Calculated properties

SCAN gives a neutral W vacancy in W2Ge3 (space group I4/mmm) (25-atom cell) a density of states within about 0.4 eV of the Fermi level of 0.524 states/eV per atom.
r²SCAN predicts that a W substitutional on Mo in Ti2MoSi6 (space group No. 21) (1 in 4) has a density of states within about 0.4 eV of the Fermi level of 0.287 states/eV per atom.
r²SCAN gives GaAlNAs (space group No. 156) a density of states within about 0.4 eV of the Fermi level of 0.096 states/eV per atom.
PBE+D3(BJ) gives As substituting for Te in PtTe2 (space group P-3m1) (1 in 18) a density of states within about 0.4 eV of the Fermi level of 0.356 states/eV per atom.
vdW-DF-C09 gives a S substitutional on C (site 1 of 2) in epsilon-ditungsten carbide (1 in 9) a density of states within about 0.4 eV of the Fermi level of 0.465 states/eV per atom.
GGA-PBE predicts that L10 NiCu (remark: doubtful) has a density of states within about 0.4 eV of the Fermi level of 1.165 states/eV per atom.
GGA-PBEsol gives a Cd substitutional on Mg in Li2Mg (space group No. 63) (1 in 12) a density of states within about 0.4 eV of the Fermi level of 0.479 states/eV per atom.
GGA-PBEsol predicts that FeCoB (space group No. 69) has a density of states within about 0.4 eV of the Fermi level of 0.879 states/eV per atom, a spin polarisation near the Fermi level of -25.84 % and a largest spin moment on one atom of 1.742 μB.
LDA predicts that Nb3CN2 (space group Amm2) (remark: doubtful: the average over energy may be far from the value at the Fermi level itself, and can even change the other way) has a density of states within about 0.4 eV of the Fermi level of 0.416 states/eV per atom.
rSCAN predicts that In2Sc2Se3Te3 (space group No. 44) has a density of states within about 0.4 eV of the Fermi level of 0.268 states/eV per atom.
GGA-PBE predicts that MnTiP2 (space group No. 164) has a density of states within about 0.4 eV of the Fermi level of 0.710 states/eV per atom, a spin polarisation near the Fermi level of -13.05 % and a largest spin moment on one atom of 2.266 μB.
GFN1-xTB (tight binding) gives a B substitutional on Si (site 2 of 4) in CSi7 (space group No. 115) (1 in 28) a density of states within about 0.4 eV of the Fermi level of 0.159 states/eV per atom.
SCAN predicts that a Hf substitutional on Ti in TiSi2-type titanium digermanide (12.5% Hf) has a density of states within about 0.4 eV of the Fermi level of 0.364 states/eV per atom.
GGA-PBEsol predicts that Ni3Ag3Sn2 (space group No. 115) has a density of states within about 0.4 eV of the Fermi level of 0.549 states/eV per atom.
SCAN predicts that a neutral Ge vacancy (next to 4 Ge) in Ge2SiC (space group No. 8) (32-atom cell) has a density of states within about 0.4 eV of the Fermi level of 0.072 states/eV per atom.
GGA-PBE gives In2AlP2Sb (space group No. 107) a density of states within about 0.4 eV of the Fermi level of 0.327 states/eV per atom.
PBE+D3(BJ) gives Sb substituting for Se (next to 1 Mo and 2 Re) in ReMoS2Se2 (space group C2/m) (25% Sb) a density of states within about 0.4 eV of the Fermi level of 0.264 states/eV per atom.
r²SCAN gives a neutral Ir self-interstitial in anatase iridium oxide (30-atom cell) a density of states within about 0.4 eV of the Fermi level of 0.421 states/eV per atom.
rSCAN predicts that a Sn substitutional on Sb (next to 1 Ga and 3 In) in InGa2AsSb2 (space group No. 156) (1 in 8) has a density of states within about 0.4 eV of the Fermi level of 0.105 states/eV per atom.
LDA predicts that Bi substituting for Se in TiSeS (space group P-3m1) (12.5% Bi) has a density of states within about 0.4 eV of the Fermi level of 0.402 states/eV per atom.
TPSS predicts that a neutral Si vacancy in CuGa2SiN4 (space group P-6m2) (32-atom cell) (remark: doubtful) has a density of states within about 0.4 eV of the Fermi level of 0.374 states/eV per atom.
r²SCAN predicts that a neutral Al-on-Ga antisite (site 1 of 3) in Ru6Ga5Al (space group Pmmm) (24-atom cell) has a density of states within about 0.4 eV of the Fermi level of 0.734 states/eV per atom.
SCAN gives LiMg3Ag4 (space group No. 229) a density of states within about 0.4 eV of the Fermi level of 0.293 states/eV per atom.
LDA gives Ti3WCN (space group Imm2) a density of states within about 0.4 eV of the Fermi level of 0.514 states/eV per atom.
r²SCAN predicts that a (11-20) surface slab of vanadium monoselenide (about 7 Å thick) (remark: not the ground state) has a density of states within about 0.4 eV of the Fermi level of 0.652 states/eV per atom, a spin polarisation near the Fermi level of 51.20 % and a largest spin moment on one atom of 2.541 μB.
LDA gives Ga3AlN3As (space group No. 156) a density of states within about 0.4 eV of the Fermi level of 0.138 states/eV per atom.
r²SCAN gives famatinite Cu3SbS4 (space group I-42m) a density of states within about 0.4 eV of the Fermi level of 0.235 states/eV per atom.
rev-vdW-DF2 gives Sn4S3Se4Te (space group P3m1) a density of states within about 0.4 eV of the Fermi level of 0.189 states/eV per atom.
GGA-PBE predicts that a neutral Nb antisite on the Ru site in L12 NbRu3 (space group No. 221) (32-atom cell) has a density of states within about 0.4 eV of the Fermi level of 1.094 states/eV per atom.
rev-vdW-DF2 gives a neutral Te vacancy (next to 3 Mo) in TaMoTe4 (space group P-6m2) (24-atom cell) a density of states within about 0.4 eV of the Fermi level of 0.589 states/eV per atom.
r²SCAN gives a Br substitutional on Te in PdTeSe (space group No. 156) (1 in 9) a density of states within about 0.4 eV of the Fermi level of 0.410 states/eV per atom.
PW91 gives 211 MAX phase vanadium aluminum carbide a density of states within about 0.4 eV of the Fermi level of 0.553 states/eV per atom.